FeIr2Rh in I-4m2; DFT-PBEsol (remark: without LO-TO splitting); highest-frequency Γ mode without LO–TO splitting 219 cm⁻¹